Computed values

Compound, Case, Method, Remark, NQCC C_Q for ¹⁷O [MHz], Quadrupolar asymmetry
amorphous InGaZnO4 (cooled at 270 K/ps), "O atom (bonded to 2 In and 1 Ga at 1.83 to 2.12 Å), defect-free, quenched sample 2", DFT (r2SCAN), such values missed their lab check; a learned potential made the glass, 4.68, 0.40